Computed values

Q: What does PBEsol+DMFT give for AsMnPd₅ in P4/mmm, no. 123 (-3% biaxial strain parallel to (001), zero out-of-plane strain) (remark: not the ground state)?
A: The maximum long-time d-shell magnetic moment in the paramagnetic phase is 4.104 μ_B and the maximum equal-time d-shell moment is 4.181 μ_B.

Task: estimate the PBEsol+DMFT result for FeNi₁₂Sn₃ in P4/mmm, no. 123.
Answer: maximum long-time d-shell magnetic moment in the paramagnetic phase 2.600 μ_B and maximum equal-time d-shell moment 2.803 μ_B

Q: What does PBEsol+DMFT give for MnSn₂TiY in I4̄m2, no. 119?
A: The maximum long-time d-shell magnetic moment in the paramagnetic phase is 2.550 μ_B and the maximum equal-time d-shell moment is 3.038 μ_B.

Q: What does PBEsol+DMFT give for Ba₂CoCuN in P4/mmm, no. 123?
A: The maximum long-time d-shell magnetic moment in the paramagnetic phase is 0.923 μ_B, the maximum equal-time d-shell moment is 1.727 μ_B and the ratio of the quasiparticle effective mass to the band mass is 2.266.

Q: What does PBEsol+DMFT give for S₄TaV in C2/m, no. 12?
A: The maximum long-time d-shell magnetic moment in the paramagnetic phase is 0.922 μ_B, the maximum equal-time d-shell moment is 1.958 μ_B and the ratio of the quasiparticle effective mass to the band mass is 1.781.

Q: What does PBEsol+DMFT give for VPt2SSe5 in P3m1?
A: The maximum long-time d-shell magnetic moment in the paramagnetic phase is 1.561 μ_B, the maximum equal-time d-shell moment is 2.238 μ_B and the ratio of the quasiparticle effective mass to the band mass is 2.273.

Task: estimate the PBEsol+DMFT result for CsCl-type InRh in Pm3̄m, no. 221.
Answer: maximum long-time d-shell magnetic moment in the paramagnetic phase 0.088 μ_B, maximum equal-time d-shell moment 1.143 μ_B and ratio of the quasiparticle effective mass to the band mass 1.147

Q: What does PBEsol+DMFT give for AgTi in Pm3̄m, no. 221?
A: The maximum long-time d-shell magnetic moment in the paramagnetic phase is 0.826 μ_B, the maximum equal-time d-shell moment is 1.835 μ_B and the ratio of the quasiparticle effective mass to the band mass is 1.847.

Q: What does PBEsol+DMFT give for MgMnO₆Te in P312, no. 149 (under 4 GPa) (remark: not the ground state)?
A: The maximum long-time d-shell magnetic moment in the paramagnetic phase is 2.942 μ_B and the maximum equal-time d-shell moment is 3.142 μ_B.

Task: estimate the PBEsol+DMFT result for PdPtSSe₃ in Cm, no. 8.
Answer: maximum long-time d-shell magnetic moment in the paramagnetic phase 0.022 μ_B and maximum equal-time d-shell moment 0.982 μ_B

Q: What does PBEsol+DMFT give for Cd₂Fe₃Zn in P4/mmm, no. 123?
A: The maximum long-time d-shell magnetic moment in the paramagnetic phase is 2.290 μ_B and the maximum equal-time d-shell moment is 2.544 μ_B.

Q: What does PBEsol+DMFT give for Ca₂MoO₄ in I4/mmm, no. 139?
A: The maximum long-time d-shell magnetic moment in the paramagnetic phase is 0.708 μ_B, the maximum equal-time d-shell moment is 1.799 μ_B and the ratio of the quasiparticle effective mass to the band mass is 1.791.

Task: estimate the PBEsol+DMFT result for Ag₃CoSc₄ in P4/mmm, no. 123 (+3.6% axial strain in the [001] direction).
Answer: maximum long-time d-shell magnetic moment in the paramagnetic phase 0.325 μ_B, maximum equal-time d-shell moment 1.461 μ_B and ratio of the quasiparticle effective mass to the band mass 1.152

Q: What does PBEsol+DMFT give for AuLi₄Mn in Cmmm, no. 65 (remark: not the ground state)?
A: The maximum long-time d-shell magnetic moment in the paramagnetic phase is 3.640 μ_B and the maximum equal-time d-shell moment is 3.715 μ_B.

Q: What does PBEsol+DMFT give for Cl₅NbRb₂Se in I4mm, no. 107?
A: The maximum long-time d-shell magnetic moment in the paramagnetic phase is 0.000 μ_B and the maximum equal-time d-shell moment is 1.563 μ_B.

Q: What does PBEsol+DMFT give for Co₅Ni₃ in I4̄m2, no. 119?
A: The maximum long-time d-shell magnetic moment in the paramagnetic phase is 1.019 μ_B, the maximum equal-time d-shell moment is 1.671 μ_B and the ratio of the quasiparticle effective mass to the band mass is 2.444.

Q: What does PBEsol+DMFT give for RuSe4 in C2/m?
A: The maximum long-time d-shell magnetic moment in the paramagnetic phase is 0.012 μ_B, the maximum equal-time d-shell moment is 1.365 μ_B and the ratio of the quasiparticle effective mass to the band mass is 1.062.

Q: What does PBEsol+DMFT give for Fe₂Mn₂Ni₃ in R3m, no. 160 (under 5 GPa)?
A: The maximum long-time d-shell magnetic moment in the paramagnetic phase is 1.403 μ_B, the maximum equal-time d-shell moment is 2.419 μ_B and the ratio of the quasiparticle effective mass to the band mass is 2.179.

Q: What does PBEsol+DMFT give for MoSe₈V₂W in Cm, no. 8 (ε_biax = -2.4% in the (100) plane)?
A: The maximum long-time d-shell magnetic moment in the paramagnetic phase is 0.323 μ_B and the maximum equal-time d-shell moment is 1.812 μ_B.

Task: estimate the PBEsol+DMFT result for MnP-type PdSi in Pnma.
Answer: maximum long-time d-shell magnetic moment in the paramagnetic phase 0.020 μ_B, maximum equal-time d-shell moment 0.780 μ_B and ratio of the quasiparticle effective mass to the band mass 1.014

Task: estimate the PBEsol+DMFT result for MgVF6 in I4/mmm.
Answer: maximum long-time d-shell magnetic moment in the paramagnetic phase 0.979 μ_B and maximum equal-time d-shell moment 1.380 μ_B

Q: What does PBEsol+DMFT give for NiPV₆ in P3, no. 143?
A: The maximum long-time d-shell magnetic moment in the paramagnetic phase is 0.298 μ_B, the maximum equal-time d-shell moment is 1.880 μ_B and the ratio of the quasiparticle effective mass to the band mass is 1.299.

Q: What does PBEsol+DMFT give for AgCo₄W₃ in P3m1, no. 156 (constrained to the Ti₃Co₄Ag lattice)?
A: The maximum long-time d-shell magnetic moment in the paramagnetic phase is 0.984 μ_B, the maximum equal-time d-shell moment is 1.672 μ_B and the ratio of the quasiparticle effective mass to the band mass is 1.955.

Task: estimate the PBEsol+DMFT result for FeRe in Pmma, no. 51 (constrained to the MnFe lattice).
Answer: maximum long-time d-shell magnetic moment in the paramagnetic phase 0.135 μ_B, maximum equal-time d-shell moment 1.656 μ_B and ratio of the quasiparticle effective mass to the band mass 1.195

Task: estimate the PBEsol+DMFT result for MnS₂ (manganese disulfide) in P6₃mc, no. 186 (-3.6% biaxial strain parallel to (0001), zero out-of-plane strain).
Answer: maximum long-time d-shell magnetic moment in the paramagnetic phase 2.599 μ_B and maximum equal-time d-shell moment 2.947 μ_B

Task: estimate the PBEsol+DMFT result for Ni₄Pt₃ in R3, no. 146.
Answer: maximum long-time d-shell magnetic moment in the paramagnetic phase 0.373 μ_B, maximum equal-time d-shell moment 1.060 μ_B and ratio of the quasiparticle effective mass to the band mass 1.848

Q: What does PBEsol+DMFT give for CoIrZr₆ in I4/mmm, no. 139 (constrained to the Ti₆IrCo lattice)?
A: The maximum long-time d-shell magnetic moment in the paramagnetic phase is 0.492 μ_B, the maximum equal-time d-shell moment is 1.481 μ_B and the ratio of the quasiparticle effective mass to the band mass is 1.269.

Q: What does PBEsol+DMFT give for Co₃IrNi₂Ru₂ in Pmmm, no. 47 (ε_biax = -0.75% in the (001) plane)?
A: The maximum long-time d-shell magnetic moment in the paramagnetic phase is 0.834 μ_B, the maximum equal-time d-shell moment is 1.636 μ_B and the ratio of the quasiparticle effective mass to the band mass is 1.844.

Q: What does PBEsol+DMFT give for B₆Hf₂V in P6/mmm, no. 191?
A: The maximum long-time d-shell magnetic moment in the paramagnetic phase is 0.524 μ_B, the maximum equal-time d-shell moment is 1.836 μ_B and the ratio of the quasiparticle effective mass to the band mass is 1.457.

Q: What does PBEsol+DMFT give for Ba₂Cl₆Cu in I4/mmm, no. 139?
A: The maximum long-time d-shell magnetic moment in the paramagnetic phase is 0.079 μ_B, the maximum equal-time d-shell moment is 0.480 μ_B and the ratio of the quasiparticle effective mass to the band mass is 1.052.

Q: What does PBEsol+DMFT give for Ti3Co5Al2 in P4/mmm (+2.4% biaxial strain in the (001) plane, other dimensions held)?
A: The maximum long-time d-shell magnetic moment in the paramagnetic phase is 0.560 μ_B, the maximum equal-time d-shell moment is 1.605 μ_B and the ratio of the quasiparticle effective mass to the band mass is 1.622.

Q: What does PBEsol+DMFT give for Co₂NbZr₂ in Immm, no. 71?
A: The maximum long-time d-shell magnetic moment in the paramagnetic phase is 0.074 μ_B, the maximum equal-time d-shell moment is 1.742 μ_B and the ratio of the quasiparticle effective mass to the band mass is 1.128.